DFT results

| formula | symmetry | theory | result |
|---|---|---|---|
| BaSrMgGa2P4 | Cm | hybrid DFT (HSE06) | theoretical smallest direct gap 1.209 eV |
| Ru₆Ta₅W | Immm, #71 | HSEsol | theoretical band gap 0.00 eV |